Calculations on F12 K4 Mg3 V1 (space group Im3̄m) with hybrid DFT (HSE06) yield a calculated energy gap of 4.2 eV. With hybrid DFT (HSE06), we obtain for Ag2 Cr1 F8 H2 (space group C2/m) a calculated energy gap of 0.0 eV.